[r²SCAN] CuGa3Bi2Se2 in #115: density of states within about 0.2 eV of the Fermi level = 0.114 states/eV per atom
[r²SCAN] TaNi3 in P63/mmc: density of states within about 0.2 eV of the Fermi level = 0.489 states/eV per atom
[HSE06] FeInAl2 in #139: density of states within about 0.2 eV of the Fermi level = 0.178 states/eV per atom, spin polarisation near the Fermi level = 62.88 %, largest spin moment on one atom = 3.180 μB
[LDA] Heusler TaRu2Al in #225: density of states within about 0.2 eV of the Fermi level = 0.045 states/eV per atom
[SCAN] ordered Sn0.375Si0.125Ge0.5 in #38, +1% biaxial strain in the (100) plane: density of states within about 0.2 eV of the Fermi level = 0.068 states/eV per atom, energy relative to the unstrained cell = 1.913 meV/atom, mean in-plane stress, positive in tension = 1.159 GPa
[MGGAC] Sc3Sb2Se in Immm, -1.2% uniaxial strain along [100]: density of states within about 0.2 eV of the Fermi level = 0.350 states/eV per atom
[PBEsol] Ti3Mn2Pd in #123, on the lattice of Hf3Mn2Pd: density of states within about 0.2 eV of the Fermi level = 0.584 states/eV per atom
[LDA] Mg6Al2N in Fm-3m, on the lattice of Mg6Ga2N: density of states within about 0.2 eV of the Fermi level = 0.423 states/eV per atom
[r²SCAN] FeNiZn2 in P4/mmm: density of states within about 0.2 eV of the Fermi level = 0.428 states/eV per atom, mean Fermi velocity = 4.933 10⁵ m/s, spin polarisation near the Fermi level = -33.17 %, largest spin moment on one atom = 2.825 μB
[PBEsol+SOC] Y3FeZn2 in P4/mmm: density of states within about 0.2 eV of the Fermi level = 1.146 states/eV per atom, largest spin moment on one atom = 1.549 μB, largest orbital moment on one atom, in size = 0.064 μB
[r2SCAN+rVV10] A15 V3Sn, -0.5% uniaxial strain along [110]: density of states within about 0.2 eV of the Fermi level = 1.414 states/eV per atom, energy relative to the unstrained cell = 0.107 meV/atom, uniaxial stress, positive in tension = -0.291 GPa
[r2SCAN+SOC] Ti4MoPd3 in P4/mmm: density of states within about 0.2 eV of the Fermi level = 1.102 states/eV per atom